AuSr₂Sb (Fm3̄m, No. 225), p-type carriers; r2SCAN+SOC (remark: The undoped crystal's own electrons and holes change the coefficient by 10 μV/K or more up to 10¹⁸ per cm³ at 600 K and up to 10¹⁹ at 900 K, and the second set's often at heavier doping and lower temperature too. Those values hang on the gap, and on giving electrons and holes the same relaxation time. r2SCAN usually makes a gap too narrow. HSE06 gives these bands a gap of 0.70 eV); highest power factor over relaxation time (with a coefficient of at least 100 microvolt per K, 300 K): 16 ×10¹⁰ W/(m K² s); highest power factor over relaxation time (with a coefficient of at least 100 microvolt per K, 600 K): 72 ×10¹⁰ W/(m K² s)
3R-cuprous aluminate, electron carriers; HSE06+SOC; highest power factor over relaxation time (with a coefficient of at least 100 microvolt per K, 300 K): 4.3 ×10¹⁰ W/(m K² s)
Rb₂SeCl₆ (Fm3̄m, No. 225), p-type carriers; r2SCAN+SOC; highest power factor over relaxation time (300 K): 21 ×10¹⁰ W/(m K² s); highest power factor over relaxation time (600 K): 29 ×10¹⁰ W/(m K² s); highest power factor over relaxation time (900 K): 32 ×10¹⁰ W/(m K² s)
ordered GaSb₀.₂₅As₀.₇₅ (P4̄3m, No. 215), p-type carriers; r2SCAN+SOC (remark: The undoped crystal's own electrons and holes change the coefficient by 10 μV/K or more up to 10¹⁸ per cm³ at 600 K and up to 10¹⁹ at 900 K, and the second set's often at heavier doping and lower temperature too. Those values, of which some even have their sign reversed, hang on the gap, and on giving electrons and holes the same relaxation time. r2SCAN usually makes a gap too narrow. HSE06 gives these bands a gap of 0.69 eV); highest power factor over relaxation time (300 K): 5.8 ×10¹⁰ W/(m K² s); highest power factor over relaxation time (600 K): 22 ×10¹⁰ W/(m K² s); highest power factor over relaxation time (900 K): 46 ×10¹⁰ W/(m K² s)
LiYC₂N₄ (Pbcn, No. 60), electron carriers; r2SCAN+SOC; highest power factor over relaxation time (300 K): 18 ×10¹⁰ W/(m K² s); highest power factor over relaxation time (600 K): 39 ×10¹⁰ W/(m K² s); highest power factor over relaxation time (900 K): 46 ×10¹⁰ W/(m K² s)
Zn₆Nd₂Ge₃ (P6̄2m, No. 189), p-type carriers; r2SCAN+SOC (remark: The undoped crystal's own electrons and holes change the coefficient by 10 μV/K or more up to 10²⁰ per cm³ at 300 K, up to 10²¹ at 600 K and up to 10²¹ at 900 K, and the second set's often at heavier doping and lower temperature too. Those values, of which some even have their sign reversed, hang on the overlap, and on giving electrons and holes the same relaxation time. r2SCAN can close a real gap); highest power factor over relaxation time (300 K): 4.4 ×10¹⁰ W/(m K² s); highest power factor over relaxation time (600 K): 9.7 ×10¹⁰ W/(m K² s); highest power factor over relaxation time (900 K): 12 ×10¹⁰ W/(m K² s)
α-sodium antimony disulfide, p-type carriers; HSE06+SOC; highest power factor over relaxation time (300 K): 2.8 ×10¹⁰ W/(m K² s); highest power factor over relaxation time (600 K): 11 ×10¹⁰ W/(m K² s); highest power factor over relaxation time (900 K): 21 ×10¹⁰ W/(m K² s)
AlCdSbSe (R3m, No. 160), p-type carriers; r2SCAN+SOC (remark: The undoped crystal's own electrons and holes change the coefficient by 10 μV/K or more up to 10¹⁸ per cm³ at 900 K, and the second set's often at heavier doping and lower temperature too. Those values hang on the gap, and on giving electrons and holes the same relaxation time. r2SCAN usually makes a gap too narrow. HSE06 gives these bands a gap of 1.06 eV); highest power factor over relaxation time (300 K): 3.2 ×10¹⁰ W/(m K² s); highest power factor over relaxation time (600 K): 10 ×10¹⁰ W/(m K² s); highest power factor over relaxation time (900 K): 22 ×10¹⁰ W/(m K² s)